First-principles data

bare Co(0001) substrate, ordered monolayer of the phosphonic acid C11H26NO3P (R-PO(OH)2 → RPO3H* + ½ H2, R = 11-aminoundecyl), 3.17 molecules per nm², 1 per cell by rev-vdW-DF2 -> count of tail torsion angles in the gauche state 0 per cell, average number of bonds between adsorbate and surface, N_b 2 per molecule, bond length ⟨r(O_mol–Co_surf)⟩ 2.00 angstrom
bare Mo(110) substrate, ordered monolayer of the carboxylic acid C12H22O2 (R-COOH → RCOO* + ½ H2, R = undec-10-enyl), 4.09 molecules per nm², 2 per cell by rev-vdW-DF2 (remark: a carboxylate has bent over, and binds through its carbon too) -> count of tail torsion angles in the gauche state 0 per cell, average number of bonds between adsorbate and surface, N_b 6 per molecule, bond length ⟨r(O_mol–Mo_surf)⟩ 2.18 angstrom, bond length ⟨r(C_mol–Mo_surf)⟩ 2.43 angstrom
bare Rh(111) substrate, ordered monolayer of the phosphonic acid C6H6F9O3P (R-PO(OH)2 → RPO3H* + ½ H2, R = 1H,1H,2H,2H-perfluorohexyl), 3.22 molecules per nm², 2 per cell by rev-vdW-DF2 -> count of tail torsion angles in the gauche state 0 per cell, average number of bonds between adsorbate and surface, N_b 2.5 per molecule, bond length ⟨r(O_mol–Rh_surf)⟩ 2.20 angstrom
bare β-Ga₂O₃(010), ordered monolayer of the alcohol C12H26O (R-OH → RO* + H*, R = dodecyl, H* on a surface anion), 1.46 molecules per nm², 1 per cell by rev-vdW-DF2 (remark: includes a rearrangement of the surface) -> count of tail torsion angles in the gauche state 0 per cell, average number of bonds between adsorbate and surface, N_b 1 per molecule, bond length between the molecule's anchoring O atom and the substrate Ga 1.83 angstrom
clean RuO₂(110) surface, ordered monolayer of the sulfonic acid C4H10O3S (R-SO3H → RSO3* + H*, R = butyl, H* on a surface anion), 3.4 molecules per nm², 2 per cell by rev-vdW-DF2 (remark: r2SCAN+rVV10's magnetism here may be an artefact; without spin, though the layer may be magnetic) -> count of tail torsion angles in the gauche state 0 per cell, average number of bonds between adsorbate and surface, N_b 1.5 per molecule, bond length ⟨r(O_mol–Ru_surf)⟩ 2.07 angstrom
bare Cu(100) substrate, ordered monolayer of the sulfonic acid C4H10O3S (R-SO3H → RSO3* + ½ H2, R = butyl), 3.94 molecules per nm², 1 per cell by rev-vdW-DF2 -> count of tail torsion angles in the gauche state 0 per cell, average number of bonds between adsorbate and surface, N_b 4 per molecule, bond length ⟨r(O_mol–Cu_surf)⟩ 2.20 angstrom
bare Ni(111), ordered monolayer of the phosphonic acid C8H19O3P (R-PO(OH)2 → RPO3H* + ½ H2, R = octyl), 3.21 molecules per nm², 1 per cell by rev-vdW-DF2 -> count of tail torsion angles in the gauche state 0 per cell, average number of bonds between adsorbate and surface, N_b 2 per molecule, bond length ⟨r(O_mol–Ni_surf)⟩ 1.98 angstrom
clean ZrN(100) surface, ordered monolayer of the thiol C18H38S (R-SH → RS* + ½ H2, R = octadecyl), 4.77 molecules per nm², 1 per cell by rev-vdW-DF2 -> count of tail torsion angles in the gauche state 0 per cell, average number of bonds between adsorbate and surface, N_b 2 per molecule, bond length ⟨r(S_mol–Zr_surf)⟩ 2.74 angstrom
bare tetragonal SrTiO3(001), SrO-ended, ordered monolayer of the carboxylic acid C9H18O2 (R-COOH → RCOO* + H*, R = octyl, H* on a surface anion), 4.95 molecules per nm², 3 per cell by rev-vdW-DF2 -> count of tail torsion angles in the gauche state 0 per cell, average number of bonds between adsorbate and surface, N_b 3.33 per molecule, bond length ⟨r(O_mol–Sr_surf)⟩ 2.67 angstrom
bare Ag(111) substrate, ordered monolayer of the sulfonic acid C8H18O3S (R-SO3H → RSO3* + ½ H2, R = octyl), 4.63 molecules per nm², 1 per cell by rev-vdW-DF2 -> count of tail torsion angles in the gauche state 0 per cell, average number of bonds between adsorbate and surface, N_b 3 per molecule, bond length ⟨r(O_mol–Ag_surf)⟩ 2.32 angstrom
clean TiN(100) surface, ordered monolayer of the carboxylic acid C12H24O3 (R-COOH → RCOO* + ½ H2, R = 11-hydroxyundecyl), 3.74 molecules per nm², 1 per cell by rev-vdW-DF2 -> count of tail torsion angles in the gauche state 0 per cell, average number of bonds between adsorbate and surface, N_b 2 per molecule, bond length ⟨r(O_mol–Ti_surf)⟩ 2.08 angstrom
bare NiAl(110), ordered monolayer of the carboxylic acid C11H5F17O2 (R-COOH → RCOO* + ½ H2, R = 1H,1H,2H,2H-perfluorodecyl), 2.89 molecules per nm², 1 per cell by rev-vdW-DF2 -> count of tail torsion angles in the gauche state 0 per cell, average number of bonds between adsorbate and surface, N_b 2 per molecule, bond length ⟨r(O_mol–Al_surf)⟩ 1.90 angstrom